First-principles data

| compound | system | method | remark | solution energy relative to rock-salt SrO and monoclinic HfO2 [eV per Sr] | E_vac offset change vs. undoped film (dopant-side face − far face) [eV] |
|---|---|---|---|---|---|
| free-standing (001) slab of antipolar orthorhombic (Pbca) Hf0.5Zr0.5O2 with 6 cation layers | indexed on a 10.0 × 5.2 × 5.1 Å cell, Hf and Zr in alternate planes, bare, doped with 1 Sr for Hf and 1 O vacancy per 53 Å² cell, dopants in the second cation layer | PBEsol on r2SCAN+rVV10 geometries | not checked against measurements; includes a lasting rearrangement of the host | -0.438 | 1.89 |